First-principles data

ClF3 (Cmc21) by rVV10 (remark: without LO-TO splitting) → maximum zone-center phonon frequency (no LO-TO splitting) 663 cm⁻¹
NaBi2TaO6 (R3), -3% biaxial strain in the (10-10) plane by DFT (PBEsol) → elastic strain energy 7.270 meV per atom, mean biaxial stress (tension positive) -2.828 GPa
Al5 As4 Bi3 In2 (R3m) by DFT (PBEsol) → average volume per atom 28.0 A^3/atom
Cu1 Mg3 Pd2 (P4/mmm) by vdW-DF2 → lowest Γ-point phonon frequency excluding acoustic modes (imaginary reported as negative) 77.26 cm⁻¹
In1 Mg1 Pt2 (Fm-3m) by mBEEF → computed band gap 0.00 eV
Mn3 Nb2 Ru3 Ta1 Ti3 (Cmm2) by SOGGA → D(E) averaged from about 0.4 eV below to about 0.4 eV above E_F 0.364 states/eV per atom, enthalpy of mixing ΔH_mix from the P4mm end members TiNbMnRu and TiTaMnRu 0.14 meV per atom
Cl1 F4 Li1 (I-4) by DFT (r2SCAN) → mean high-frequency relative permittivity 2.254, polarization-averaged long-wavelength refractive index 1.501, n_e − n_o -0.305
Bi4 Cl4 O1 S1 Se2 (Cm), +1.5% uniaxial strain along [001] by DFT (LDA) → average volume per atom 25.3 A^3/atom
CsKSbH (P3m1) by MACE-MPA-0 (machine-learned potential) → Voigt–Reuss–Hill shear modulus 6.30 GPa, E_VRH 16.23 GPa, C11 22.70 GPa, C12 9.86 GPa, C13 6.73 GPa, C33 23.63 GPa
MgBi2O4 (C2/m) by MACE-MPA-0 (machine-learned potential) → average volume per atom 15.7 A^3/atom
Pb3 S5 Se1 Sn3 (Cm), +0.75% biaxial strain in the (100) plane by hybrid DFT (HSE06) → computed band gap 0.97 eV
Al2 Ga1 In1 O6 (P-3m1) by SevenNet-l3i5 (machine-learned potential) → average volume per atom 10.6 A^3/atom